Cl1 Fe1 O1 [Pmmn] was studied in r2SCAN+U+rVV10, where its ρ equals 3.62 g/cc and its energy relative to competing phases equals 1 meV atom⁻¹. When Cl1 Fe1 O1 (Pmmn) is measured, the density is 3.606 g/cm³ (single crystal, X-ray density).